First-principles data

We ran PBEsol on HSE06 geometries on a vacancy on the N sublattice (VN) in wurtzite AlN [P6₃mc, hexagonal] (charge 0, spin 1/2, about Cs symmetry, nucleus: N with 4 Al at 1.88 to 1.90 Å, 4.82 Å from the atom with the most spin, mean of 2 alike) and found that its isotropic hyperfine parameter A_iso of ¹⁴N is 14.2 MHz, its dipolar hyperfine coupling T of ¹⁴N (A∥ = A_iso + 2T) is 1.47 MHz, its e²Qq/h (¹⁴N) is 0.19 MHz and its Voronoi spin population of the atom is 0.036 electrons.